Computed values

Crystal  System  Functional  Remark  tr(ε_∞)/3
Gd-doped tetragonal (P42/nmc) HfO₂ with Gd on 6.25% of cation sites and compensating vacancies on 1.56% of O sites  clamped to the polar phase's (111) plane at -2% biaxial strain, in its own lowest orientation, one quasi-random Hf30Gd2O63 cell  r²SCAN+rVV10  not checked against measurements; the tetragonal cell is distorted, and is tetragonal only on average  4.64
Eu-doped tetragonal (P42/nmc) Hf₀.₅Zr₀.₅O₂ with Eu on 6.25% of cation sites and compensating vacancies on 1.56% of O sites  stress-free, one quasi-random Hf15Zr15Eu2O63 cell  PBEsol  not checked against measurements  5.31
Sr-doped tetragonal (P42/nmc) HfO₂ with Sr on 3.12% of cation sites and compensating vacancies on 1.56% of O sites  clamped to the polar phase's (111) plane at +1% biaxial strain, in its own lowest orientation, one quasi-random Hf31SrO63 cell  PBEsol  not checked against measurements; the tetragonal cell is distorted, and is tetragonal only on average  5.07
Sr-doped tetragonal (P42/nmc) Hf₀.₅Zr₀.₅O₂ with Sr on 6.25% of cation sites and compensating vacancies on 3.12% of O sites  clamped to the polar phase's (001) plane at -2% biaxial strain, in its own lowest orientation, one quasi-random Hf15Zr15Sr2O62 cell  r2SCAN  not checked against measurements; the tetragonal cell is distorted, and is tetragonal only on average  4.77
tetragonal Hf₀.₅Zr₀.₅O₂:Y,Ta (P42/nmc, 12.5% Y and 12.5% Ta relative to all cations)  stress-free, one quasi-random Hf12Zr12Y4Ta4O64 cell  HSE06  not checked against measurements  4.55
tetragonal (P42/nmc) HfO2 with Al on 12.5% of the cation sites, Si on 6.25% of the cation sites and compensating vacancies on 3.12% of the O sites  stress-free, one quasi-random Hf26Al4Si2O62 cell  HSE06  not checked against measurements; the tetragonal cell is distorted, and is tetragonal only on average  4.12
Gd-doped tetragonal (P42/nmc) Hf₀.₅Zr₀.₅O₂ with Gd on 6.25% of cation sites and compensating vacancies on 1.56% of O sites  clamped to the polar phase's (001) plane at +3% biaxial strain, in its own lowest orientation, one quasi-random Hf15Zr15Gd2O63 cell  PBEsol  not checked against measurements; the tetragonal cell is distorted, and is tetragonal only on average  5.16
Si-doped t-Hf₀.₅Zr₀.₅O₂ (P42/nmc, 6.25% Si on cation sites)  clamped to the polar phase's (001) plane at +2% biaxial strain, in its own lowest orientation, one quasi-random Hf15Zr15Si2O64 cell  r²SCAN+rVV10  not checked against measurements; the tetragonal cell is distorted, and is tetragonal only on average  4.71
sub-stoichiometric tetragonal ZrO₂ (P42/nmc) with 3.12% uncompensated vacancies on O sites  clamped to the polar phase's (111) plane at 0% biaxial strain, in its own lowest orientation, Zr32O62 cell  LDA  not checked against measurements  6.25
monoclinic P21/c Hf₀.₅Zr₀.₅O₂ co-doped with Al (3.12%) and Ta (3.12%) on the cation sublattice  stress-free, one quasi-random Hf15Zr15AlTaO64 cell  r²SCAN+rVV10  not checked against measurements  4.73
P21/c-phase Hf₀.₅Zr₀.₅O₂ with 6.25% of cation sites La, 6.25% of cation sites Sc and 3.12% of O sites vacant to compensate charge  stress-free, one quasi-random Hf14Zr14La2Sc2O62 cell  r²SCAN+rVV10  not checked against measurements  4.67
tetragonal ZrO₂:Sr,Mo (P42/nmc, 6.25% Sr and 6.25% Mo relative to all cations)  stress-free, one quasi-random Zr28Sr2Mo2O64 cell  r²SCAN+rVV10  not checked against measurements  5.10
Ce-doped t-HfO₂ (P42/nmc, 6.25% Ce on cation sites)  clamped to the polar phase's (111) plane at +3% biaxial strain, in its own lowest orientation, one quasi-random Hf30Ce2O64 cell  LDA  not checked against measurements; the tetragonal cell is distorted, and is tetragonal only on average  5.32
Ce-doped t-ZrO₂ (P42/nmc, 6.25% Ce on cation sites)  clamped to the polar phase's (111) plane at +2% biaxial strain, in its own lowest orientation, one quasi-random Zr30Ce2O64 cell  LDA  not checked against measurements  5.70
vacancy-compensated Gd-doped HfO₂ (monoclinic, P21/c) with 6.25% Gd on cation sites and 1.56% vacancies on O sites  stress-free, one quasi-random Hf30Gd2O63 cell  LDA  not checked against measurements  4.91
vacancy-compensated Mn-doped ZrO₂ (monoclinic, P21/c) with 6.25% Mn on cation sites and 3.12% vacancies on O sites  stress-free, one quasi-random Zr30Mn2O62 cell  r²SCAN+rVV10  not checked against measurements  4.84